an isolated pair of neutral Kr and Ru atoms, lowest electronic state found, spin-unrestricted; scalar-relativistic LDA (remark: unlike r2SCAN's); net number of unpaired spins at a separation of 0.3 Å 2; net number of unpaired spins at a separation of 2.4 Å 2
isolated neutral Mo–Lu atom pair, lowest-energy spin-unrestricted solution found; scalar-relativistic r2SCAN; net number of unpaired spins at a separation of 0.35 Å 5; net number of unpaired spins at a separation of 0.4 Å 1; net number of unpaired spins at a separation of 0.45 Å 1; net number of unpaired spins at a separation of 0.5 Å 1; net number of unpaired spins at a separation of 0.6 Å 1; net number of unpaired spins at a separation of 0.7 Å 1
isolated neutral Mn–Ni atom pair, lowest-energy spin-unrestricted solution found; scalar-relativistic r2SCAN; net number of unpaired spins at a separation of 1.2 Å 3; net number of unpaired spins at a separation of 1.3 Å 5; net number of unpaired spins at a separation of 1.4 Å 5; net number of unpaired spins at a separation of 1.5 Å 5; net number of unpaired spins at a separation of 1.6 Å 5; net number of unpaired spins at a separation of 1.8 Å 5
isolated neutral Kr–Rb atom pair, lowest-energy spin-unrestricted solution found; scalar-relativistic r2SCAN; net number of unpaired spins at a separation of 0.3 Å 1; net number of unpaired spins at a separation of 0.35 Å 1; net number of unpaired spins at a separation of 0.4 Å 1; net number of unpaired spins at a separation of 0.45 Å 1; net number of unpaired spins at a separation of 0.5 Å 1; net number of unpaired spins at a separation of 0.6 Å 1
isolated neutral H–K atom pair, lowest-energy spin-unrestricted solution found; scalar-relativistic CCSD(T) (remark: less sure, as one determinant describes the pair poorly; unlike r2SCAN's); net number of unpaired spins at a separation of 0.25 Å 0.00
isolated neutral Al–Ag atom pair, lowest-energy spin-unrestricted solution found; scalar-relativistic CCSD(T) (remark: unlike r2SCAN's); net number of unpaired spins at a separation of 1.3 Å 0.00; net number of unpaired spins at a separation of 1.4 Å 0.00
isolated neutral Ba–W atom pair, lowest-energy spin-unrestricted solution found; scalar-relativistic LDA (remark: unlike r2SCAN's); net number of unpaired spins at a separation of 0.7 Å 4; net number of unpaired spins at a separation of 1.5 Å 2; net number of unpaired spins at a separation of 1.6 Å 2; net number of unpaired spins at a separation of 1.8 Å 2; net number of unpaired spins at a separation of 2 Å 2
isolated neutral As–Pb atom pair, lowest-energy spin-unrestricted solution found; scalar-relativistic Hartree-Fock (remark: unlike r2SCAN's); net number of unpaired spins at a separation of 0.4 Å 3
an isolated pair of neutral C and Cl atoms, lowest electronic state found, spin-unrestricted; scalar-relativistic r2SCAN; net number of unpaired spins at a separation of 0.8 Å 1; net number of unpaired spins at a separation of 0.9 Å 1; net number of unpaired spins at a separation of 1 Å 1; net number of unpaired spins at a separation of 1.1 Å 1; net number of unpaired spins at a separation of 1.2 Å 1; net number of unpaired spins at a separation of 1.3 Å 1
an isolated pair of neutral Cl and Rh atoms, lowest electronic state found, spin-unrestricted; scalar-relativistic r2SCAN; net number of unpaired spins at a separation of 0.25 Å 2; net number of unpaired spins at a separation of 0.3 Å 4; net number of unpaired spins at a separation of 0.35 Å 2; net number of unpaired spins at a separation of 0.4 Å 0.00; net number of unpaired spins at a separation of 0.45 Å 0.00; net number of unpaired spins at a separation of 0.5 Å 0.00
Kr (free atom, neutral), lowest-energy state found with spin polarization allowed; scalar-relativistic r2SCAN; net number of unpaired spins 0.00; highest occupied orbital energy -9.65 eV
isolated neutral Ag–Re atom pair, lowest-energy spin-unrestricted solution found; scalar-relativistic Hartree-Fock (remark: unlike r2SCAN's); net number of unpaired spins at a separation of 0.7 Å 4; net number of unpaired spins at a separation of 0.8 Å 4
an isolated pair of neutral K and Sr atoms, lowest electronic state found, spin-unrestricted; scalar-relativistic Hartree-Fock (remark: unlike r2SCAN's); net number of unpaired spins at a separation of 0.9 Å 5; net number of unpaired spins at a separation of 1.1 Å 5; net number of unpaired spins at a separation of 1.2 Å 3
isolated neutral Mg–Mo atom pair, lowest-energy spin-unrestricted solution found; scalar-relativistic MP2 (remark: unlike r2SCAN's); net number of unpaired spins at a separation of 0.45 Å 0.00; net number of unpaired spins at a separation of 1.6 Å 2; net number of unpaired spins at a separation of 2 Å 6
isolated neutral Si–As atom pair, lowest-energy spin-unrestricted solution found; scalar-relativistic r2SCAN; net number of unpaired spins at a separation of 0.2 Å 3; net number of unpaired spins at a separation of 0.25 Å 3; net number of unpaired spins at a separation of 0.3 Å 3; net number of unpaired spins at a separation of 0.35 Å 3; net number of unpaired spins at a separation of 0.4 Å 1; net number of unpaired spins at a separation of 0.45 Å 1
isolated neutral Cd–Cs atom pair, lowest-energy spin-unrestricted solution found; scalar-relativistic LDA (remark: unlike r2SCAN's); net number of unpaired spins at a separation of 0.5 Å 1; net number of unpaired spins at a separation of 0.7 Å 1
isolated neutral Be–Pt atom pair, lowest-energy spin-unrestricted solution found; scalar-relativistic CCSD(T) (remark: unlike r2SCAN's); net number of unpaired spins at a separation of 0.2 Å 0.00; net number of unpaired spins at a separation of 0.25 Å 0.00
an isolated pair of neutral Sr and Sn atoms, lowest electronic state found, spin-unrestricted; scalar-relativistic r2SCAN; net number of unpaired spins at a separation of 0.7 Å 4; net number of unpaired spins at a separation of 0.8 Å 0.00; net number of unpaired spins at a separation of 0.9 Å 0.00; net number of unpaired spins at a separation of 1 Å 0.00; net number of unpaired spins at a separation of 1.1 Å 0.00; net number of unpaired spins at a separation of 1.2 Å 0.00
isolated neutral Ge–As atom pair, lowest-energy spin-unrestricted solution found; scalar-relativistic r2SCAN; net number of unpaired spins at a separation of 0.6 Å 1; net number of unpaired spins at a separation of 0.7 Å 1; net number of unpaired spins at a separation of 0.8 Å 1; net number of unpaired spins at a separation of 0.9 Å 1; net number of unpaired spins at a separation of 1 Å 1; net number of unpaired spins at a separation of 1.1 Å 1
an isolated pair of neutral Sn and I atoms, lowest electronic state found, spin-unrestricted; scalar-relativistic LDA (remark: unlike r2SCAN's); net number of unpaired spins at a separation of 0.7 Å 1
isolated neutral Ne–Hg atom pair, lowest-energy spin-unrestricted solution found; scalar-relativistic r2SCAN; net number of unpaired spins at a separation of 1.2 Å 0.00; net number of unpaired spins at a separation of 1.3 Å 0.00; net number of unpaired spins at a separation of 1.4 Å 0.00; net number of unpaired spins at a separation of 1.5 Å 0.00; net number of unpaired spins at a separation of 1.6 Å 0.00; net number of unpaired spins at a separation of 1.8 Å 0.00
isolated neutral Mg–Y atom pair, lowest-energy spin-unrestricted solution found; scalar-relativistic r2SCAN; net number of unpaired spins at a separation of 2.4 Å 3; net number of unpaired spins at a separation of 2.6 Å 3; net number of unpaired spins at a separation of 2.8 Å 3
isolated neutral As–Bi atom pair, lowest-energy spin-unrestricted solution found; scalar-relativistic Hartree-Fock (remark: unlike r2SCAN's); net number of unpaired spins at a separation of 0.5 Å 4; net number of unpaired spins at a separation of 0.6 Å 4
isolated neutral Be–K atom pair, lowest-energy spin-unrestricted solution found; scalar-relativistic PBE0 (remark: unlike r2SCAN's); net number of unpaired spins at a separation of 1.1 Å 1; net number of unpaired spins at a separation of 1.2 Å 1; net number of unpaired spins at a separation of 1.6 Å 1
an isolated pair of neutral Tc and Rh atoms, lowest electronic state found, spin-unrestricted; scalar-relativistic LDA (remark: unlike r2SCAN's); net number of unpaired spins at a separation of 0.35 Å 2; net number of unpaired spins at a separation of 0.45 Å 0.00; net number of unpaired spins at a separation of 0.6 Å 4; net number of unpaired spins at a separation of 1.3 Å 0.00; net number of unpaired spins at a separation of 1.8 Å 0.00
isolated neutral Sc–Ti atom pair, lowest-energy spin-unrestricted solution found; scalar-relativistic r2SCAN; net number of unpaired spins at a separation of 0.2 Å 1; net number of unpaired spins at a separation of 0.25 Å 1; net number of unpaired spins at a separation of 0.3 Å 1; net number of unpaired spins at a separation of 0.35 Å 1; net number of unpaired spins at a separation of 0.4 Å 1; net number of unpaired spins at a separation of 0.45 Å 1
isolated neutral B–Ti atom pair, lowest-energy spin-unrestricted solution found; scalar-relativistic r2SCAN; net number of unpaired spins at a separation of 1.4 Å 1; net number of unpaired spins at a separation of 1.5 Å 1; net number of unpaired spins at a separation of 1.6 Å 1
isolated neutral S–Mo atom pair, lowest-energy spin-unrestricted solution found; scalar-relativistic Hartree-Fock (remark: unlike r2SCAN's); net number of unpaired spins at a separation of 1.3 Å 4; net number of unpaired spins at a separation of 1.4 Å 4; net number of unpaired spins at a separation of 1.5 Å 4; net number of unpaired spins at a separation of 1.6 Å 4
isolated neutral Co–Os atom pair, lowest-energy spin-unrestricted solution found; scalar-relativistic r2SCAN; net number of unpaired spins at a separation of 0.8 Å 3; net number of unpaired spins at a separation of 0.9 Å 3; net number of unpaired spins at a separation of 1 Å 3; net number of unpaired spins at a separation of 1.1 Å 1; net number of unpaired spins at a separation of 1.2 Å 1; net number of unpaired spins at a separation of 1.3 Å 1
isolated neutral Ni–Os atom pair, lowest-energy spin-unrestricted solution found; scalar-relativistic r2SCAN (remark: spin-contaminated, so the true ground state's may differ); net number of unpaired spins at a separation of 0.6 Å 2
an isolated pair of neutral K and Ir atoms, lowest electronic state found, spin-unrestricted; scalar-relativistic r2SCAN; net number of unpaired spins at a separation of 2.2 Å 2
isolated neutral Ar–Sc atom pair, lowest-energy spin-unrestricted solution found; scalar-relativistic CCSD(T) (remark: unlike r2SCAN's); net number of unpaired spins at a separation of 0.7 Å 1; net number of unpaired spins at a separation of 1 Å 3